DFT results

DFT-PBEsol run on single Mo adatom on the Mo_0.75Mn_0.25 surface alloy on Mo(110) (alloyed in the top layer only) (remark: the added element's arrangement is assumed) finished: shortest distance to an Mo atom at the transition state of the lowest-barrier hop = 2.28 Å, transition-state height above the clean surface's topmost atom, for the lowest-barrier hop = 1.79 Å, Bader charge in the transition state (TS) of the easiest hop = -0.06 e, abs(μ_spin) on the adatom (Hirshfeld, easiest-hop saddle) = 0.05 μB